DD-RSH-CAM predicts that Si on Se's site in MgZnSe2 (P-4m2) (an ordered alloy) (remark: this charge state isn't settled) has a nearest-neighbour Si–Zn distance, charge state -1 of 2.36 Å, a displacement of Si from the lattice site in charge state -1 of 0.13 Å, a nearest-neighbour Si–Zn distance, charge state -2 of 2.32 Å and a displacement of Si from the lattice site in charge state -2 of 0.09 Å.